[GGA-PBEsol] hcp Co (P63/mmc), Ge on Co's site next to a vacancy of Co, in the lowest form on its migration path: m_loc (solute) = -0.1 Bohr magnetons, defect-induced change in total magnetic moment = -4.7 Bohr magnetons